{"formula": "orthorhombic Ca3SiO", "sg": "Imma, orthorhombic", "case": "P-on-O substitution (PO), 1 in every 6 substituted", "xc": "MACE-MPA-0 (machine-learned potential)", "ΔE_sub [eV]": 5.48}
{"formula": "orthorhombic germanium disulfide (GeS2)", "sg": "Fdd2, orthorhombic", "case": "Bi-on-Ge substitution (BiGe) (site 1 of 2), 1 in every 12 substituted", "xc": "hybrid DFT (HSE06)", "remark": "doubtful: it includes the strain energy of another functional's geometry", "ΔE_sub [eV]": 1.91}
{"formula": "fluorite-type cobalt disilicide", "sg": "Fm-3m, cubic", "case": "Ir-on-Co substitution (IrCo), 1 in every 8 substituted", "xc": "DFT (LDA)", "remark": "doubtful: it includes the strain energy of another functional's geometry", "ΔE_sub [eV]": 0.43}
{"formula": "tetragonal NiSc2Mg", "sg": "P4/mmm, tetragonal", "case": "Zn-on-Mg substitution (ZnMg), 1 in every 8 substituted", "xc": "DFT (r2SCAN)", "ΔE_sub [eV]": -0.29}
{"formula": "orthorhombic In4IrSr", "sg": "Pmma, orthorhombic", "case": "Pb-on-In substitution (PbIn) (next to 2 Ir), 1 in every 16 substituted", "xc": "PET-OMat-S (machine-learned potential)", "ΔE_sub [eV]": 0.88}
{"formula": "trigonal W2TaTi2N5", "sg": "P3m1, trigonal", "case": "S-on-N substitution (SN) (next to 3 Ta and 3 Ti), 1 in every 20 substituted", "xc": "DFT (r2SCAN)", "ΔE_sub [eV]": 2.30}
{"formula": "tetragonal Ni4Sr3Sb4", "sg": "I-42m, tetragonal", "case": "Ca-on-Sr substitution (CaSr), 1 in every 9 substituted", "xc": "DFT-PBEsol", "ΔE_sub [eV]": -0.02}
{"formula": "CdHgSSe", "sg": "Cm", "case": "As substituting for S (site 1 of 4), 1 in 8", "xc": "hybrid DFT (HSE06)", "remark": "doubtful: it includes the strain energy of another functional's geometry", "ΔE_sub [eV]": 1.93}